Computed values

When In2Ga2AlN5 (space group C2221) (-0.5% uniaxial strain along [010]) is calculated with AM05 (remark: doubtful), the hole mass (harmonic mean over directions) is 0.283 m_e. We ran GGA-PBE on NbRuCo2 (space group P4/mmm) and found that its resistivity times mean free path, ρλ (in the basal plane) is 7.144 10⁻¹⁶ Ω m² and its resistivity times mean free path, ρλ (along c) is 6.229 10⁻¹⁶ Ω m². When scandium aluminum nitride (Sc₅AlN₆) (space group P31m) is calculated with vdW-DF-cx (remark: doubtful: it includes the strain energy of another functional's geometry), the formation energy is -2.07 eV per atom. We ran GGA-PBEsol on europium digermanide (space group P3̄m1) and found that its volume is 22.3 Å³ per atom. When Al (space group Fm-3m) is calculated with DFT-LDA, the bulk modulus is 85 GPa. When it is measured, the bulk modulus is 72 GPa (298 K). We ran GW (G₀W₀@PBE) on pyrite-type TiO2 (space group Pa-3) and found that its calculated band gap is 2.59 eV. In the lab, TiO2 (anatase, I41/amd) shows a band gap of 3.2 eV (bulk). When lead cadmium iodide (PbCdI₄) (space group R3̄m) is calculated with PBE+rVV10L, the mean electron effective mass is 0.46 electron masses. When lithium tin nitride (Li₂SnN₂) (space group P3̄m1) (+0.5% [0001] uniaxial strain) is calculated with GGA-PBEsol, the lowest optical phonon at the zone centre (negative if imaginary) is 253.9 cm⁻¹, the mean electronic relative permittivity is 6.276, the long-wavelength refractive index (mean over directions) is 2.505 and the birefringence (extraordinary less ordinary index) is -0.298.